Calculated properties

Ga4S2SeTe, Br on the Se site (Br_{Se}) in a sheet, sublattice concentration 1/4 by DFT (r2SCAN) (remark: doubtful) → electron work function 3.6 eV
Ge2Ni6Si(10-10) slab (P-62m, No. 189), 11.1 Å slab by HSE12s → electron work function 4.9 eV
CuSe2(10-10) slab (P63/mmc, No. 194), 9.8 Å slab by DFT (PBEsol) → electron work function 5.1 eV
N4NbTi4(100) slab (I4/m, No. 87), 13.3 Å slab by r2SCAN+rVV10 → electron work function 2.9 eV
NiO3Tl(001) slab (Pnma, No. 62), 7.8 Å slab by DFT (r2SCAN) → electron work function 6.1 eV
Mo6VW5(001) slab (Immm, No. 71), 6.6 Å slab by r2SCAN+SOC → electron work function 4.8 eV
Y3CoTe (P21/m), (010) surface, 5.8 Å film by DFT (r2SCAN) → electron work function 2.8 eV
Heusler HfNi2Al (Fm-3m), (110) surface, 8.5 Å film by WC → electron work function 3.8 eV
AgCuLaY, thin film exposing the (110) face, approximately 8 Å thick, with Au on the outermost Ag sites by DFT (r2SCAN) → electron work function 3.0 eV
VMo, (001) film, about 12 Å thick ({100} on the underlying cubic axes), with W for the outermost Mo by SOGGA → electron work function 4.3 eV
IrNbSr(100) slab (P4/nmm, No. 129), 4.5 Å slab by MS-PBEl → electron work function 2.3 eV
MgPd2Ag6 (C2/m), (001) surface, 12.0 Å film by SOGGA → electron work function 4.5 eV
Ag2In5Sn (Cm), (010) surface, 6.4 Å film by optB88-vdW → electron work function 4.2 eV
Ir3Ni (P-6m2), (11-20) surface, 5.4 Å film by DFT (r2SCAN) → electron work function 4.9 eV
Ge2InPd7(100) slab (I4/mmm, No. 139), 6.0 Å slab by rev-vdW-DF2 → electron work function 4.9 eV
Ga2Mg, thin film exposing the (0001) face, thickness: approx. 10 Å by rVV10 → electron work function 4.5 eV
CoPd2Sc4Zn(10-10) slab (R-3m, No. 166), 4.0 Å slab by DFT (r2SCAN) → electron work function 3.1 eV
CrIrSiV(110) slab (F-43m, No. 216), 8.2 Å slab by vdW-DF-C09 → electron work function 4.6 eV
YRh2B2C, (100) film, about 8 Å thick, with Cu for the outermost Rh by DFT (PBEsol) → electron work function 4.1 eV
B4Zr3(010) slab (Immm, No. 71), 8.8 Å slab by HSEsol → electron work function 4.2 eV
Ta6Nb5 (C2/m), (001) surface, 18.5 Å film by DFT (r2SCAN) → electron work function 3.9 eV
Ta5Ti2(100) slab (I4/mmm, No. 139), 4.9 Å slab by hybrid DFT (HSE06) → electron work function 3.6 eV
HfAuCuZn (F-43m), (110) surface, 6.7 Å film by DFT (PBEsol) → electron work function 4.3 eV
Cd4S5Sn(110) slab (I4/mmm, No. 139), 10.9 Å slab by rev-vdW-DF2 → electron work function 4.7 eV
SrScP, (100) film, about 10 Å thick (on the ordered crystal's own axes), with Zr for the outermost Sc by DFT (PBEsol) → electron work function 3.3 eV
CuNb6Ni(100) slab (I4/mmm, No. 139), 9.3 Å slab by DFT (r2SCAN) → electron work function 4.4 eV
AlLaZn(110) slab (C2/m, No. 12), 7.9 Å slab by BLYP → electron work function 2.4 eV
AlN2Ta(11-20) slab (P3m1, No. 156), 7.8 Å slab by DFT (PBEsol) → electron work function 3.5 eV
Ag3Al7, thin film exposing the (110) face, approximately 12 Å thick, {551} in cubic notation by DFT (r2SCAN) → electron work function 4.1 eV
Ca2CuNiSn4(010) slab (Amm2, No. 38), 4.4 Å slab by r2SCAN+rVV10 → electron work function 3.6 eV
HfN2Sc(110) slab (P4/mmm, No. 123), 6.7 Å slab by hybrid DFT (HSE06) → electron work function 1.8 eV
Au3Sr(11-20) slab (R-3m, No. 166), 7.0 Å slab by vdW-DF3-opt1 → electron work function 4.3 eV